Computed values

magnesium- and germanium-codoped wurtzite GaN, with 4.17% and 4.17% of cation sites occupied, respectively, zero stress, single Ga44Mg2Ge2N48 SQS, lowest-energy unconstrained switching path found, 48 f.u. reversed by DFT-PBEsol (remark: not checked against measurements) => ferroelectric switching barrier 108.2 meV per formula unit
Gd-doped polar orthorhombic HfO2 (Pca2₁) with Gd on 6.25% of cation sites and charge-compensating vacancies on 1.56% of O sites, (111) layer under equibiaxial strain of -2%, one Hf30Gd2O63 special quasi-random cell, domain-wall-free switching with interchange of spacer and polar sublayers by HSE06 on r2SCAN+rVV10 geometries (remark: not checked against measurements) => ferroelectric switching barrier 51.2 meV per formula unit